Simulation summary

| Crystal | Symmetry | Method | Zr 4d electron count per atom (filled states) | Centre of gravity of the occupied Zr 4d states with respect to the top of the valence band [eV] | F 2p electron count per atom (filled states) | Centre of gravity of the occupied F 2p states with respect to the top of the valence band [eV] |
|---|---|---|---|---|---|---|
| CsTlZrF$_{6}$ (cesium thallium zirconium fluoride) | #149 | DFT-r2SCAN | 1.5 | -3.30 | 5.6 | -2.25 |